Calculations on tetragonal BeGa2SiAs4 in I-4, No. 82 with HSE06 yield a formation energy per atom of -0.37 eV/atom.
With r2SCANh, we obtain for monoclinic Pb8RhTi15O39F in Cm, No. 8 a net magnetic moment μ of 0.00 μB/atom.